First-principles data

BeSe (beryllium selenide) in P4₂/mnm by LDA → calculated band gap 3.9 eV; vs measured: BeSe (adamantine, F-43m): band gap = 4.3 eV (300 K)
Pd2InSn in P4/mmm, on the lattice of Pd2InAl by vdW-DF-cx → calculated band gap 0.0 eV
MoSi2-type PdTi₂ in I4/mmm by sX-LDA → calculated band gap 0.0 eV
Gd₃C in Immm by r2SCAN → calculated band gap 0.0 eV